formula; system; method; remark; E_vac(with adsorbate) − E_vac(without adsorbate) [eV]
α-cristobalite SiO2(101) slab with single (Q3) silanols at a coverage of 4.9 nm⁻²; intact adsorbed GaBr3, areal coverage of 0.61 per square nanometer; r²SCAN on r²SCAN+rVV10 geometries; -; 0.42
bare amorphous HfO2; reacted HBr (split into Br (on Hf) and H (on O)), coverage 0.84 per nm²; r²SCAN on r²SCAN+rVV10 geometries; "one small patch, and a learned potential made the glass; other products may be lower"; 0.14